First-principles data

We ran r2SCAN+rVV10 on Mg-Zr co-doped wurtzite AlN with 16.7% Mg and 16.7% Zr on the cation sites ((0001)-oriented film at +1% biaxial strain, single Al32Mg8Zr8N48 special quasirandom structure) and found that its mass per unit volume is 3.675 g/cc, its effective polar phonon frequency (⊥ c) is 590 cm-1 and its effective frequency of polar phonons polarised along c is 471 cm-1.
When Ce-doped monoclinic Hf0.5Zr0.5O2 (P21/c) with 6.25% of cation sites substituted (in-plane lattice fixed to the polar phase's (001) plane at -1% biaxial strain, most stable orientation of this phase, one Hf15Zr15Ce2O64 special quasirandom structure) is calculated with r2SCAN+rVV10, the mass per unit volume is 8.048 g/cc and the effective polar-mode frequency is 350 cm-1.